DFT results

α-AlF3(01-12) at its sixfold site, ligand transfer F* + Hhfac → hfac* + HF, which hands hfac to a top Al atom (originally bonded to 6 F), 1.92 nm² cell / r2SCAN+rVV10 (remark: not checked against measurements) / E(most strongly bound state found) − E(separated reactants) -2.70 eV / energy change from the most tightly bound state found to the separated products 1.68 eV
fluorinated α-phase Al2O3(0001) with 10.2 F per square nanometre, ligand transfer F* + Zn(CH3)2 → CH3* + ZnF(CH3), which hands CH3 to a top Al atom (originally bonded to 2 O and 2 F), lateral cell area of 1.37 nm² / ωB97M-V//r2SCAN+rVV10 (remark: not checked against measurements; the starting site has a lower form) / E(most strongly bound state found) − E(separated reactants) -1.32 eV / energy change from the most tightly bound state found to the separated products 1.85 eV
amorphous AlOF, ligand transfer F* + Zn(CH3)2 → CH3* + ZnF(CH3), which hands CH3 to a top Al atom (originally bonded to 4 F and 2 O), 1.39 nm² cell / RPBE//r2SCAN+rVV10 (remark: not checked against measurements; one site of one small amorphous model; the starting site has a lower form) / E(most strongly bound state found) − E(separated reactants) 0.31 eV / energy change from the most tightly bound state found to the separated products 1.08 eV
fluorine-passivated wurtzite ZnO(10-10) with 11.9 fluorine atoms per nm², ligand transfer F* + SiHCl(CH3)2 → Cl* + SiHF(CH3)2, which hands Cl to a top Zn atom (originally bonded to 4 F and 1 O), lateral cell area of 1.34 nm² / r2SCAN+rVV10 (remark: not checked against measurements; the surface is metastable, as it has a lower form) / E(most strongly bound state found) − E(separated reactants) -1.66 eV / energy change from the most tightly bound state found to the separated products 0.73 eV
amorphous HfO2 with 6.7 F/nm², ligand transfer F* + SiCl(CH3)3 → Cl* + SiF(CH3)3, which hands Cl to a top Hf atom (originally bonded to 5 F and 1 O), lateral cell area of 1.19 nm² / RPBE//r2SCAN+rVV10 (remark: not checked against measurements; one patch of a glass that a learned potential made; the surface is metastable, as it has a lower form) / E(most strongly bound state found) − E(separated reactants) -0.12 eV / energy change from the most tightly bound state found to the separated products 0.07 eV
5-fold site on the GaF3(01-12) surface, ligand transfer F* + AlCl(CH3)2 → CH3* + AlFCl(CH3), which hands CH3 to a top Ga atom (originally bonded to 5 F), lateral cell area of 2.01 nm² / HSE06-D3(BJ)//r2SCAN+rVV10 (remark: not checked against measurements) / E(most strongly bound state found) − E(separated reactants) -3.01 eV / energy change from the most tightly bound state found to the separated products 2.66 eV
5-fold site on the ScF3(100) surface, ligand transfer F* + SiCl4 → Cl* + SiFCl3, which hands Cl to a top Sc atom (originally bonded to 5 F), lateral cell area of 1.62 nm² / rev-vdW-DF2//r2SCAN+rVV10 (remark: not checked against measurements) / E(most strongly bound state found) − E(separated reactants) -1.04 eV / energy change from the most tightly bound state found to the separated products 0.69 eV
(100) facet of LiF, ligand transfer F* + BBr3 → Br* + BFBr2, which hands Br to a top Li atom (originally bonded to 5 F), lateral cell area of 1.18 nm² / rev-vdW-DF2//r2SCAN+rVV10 (remark: not checked against measurements) / E(most strongly bound state found) − E(separated reactants) -0.89 eV / energy change from the most tightly bound state found to the separated products 0.66 eV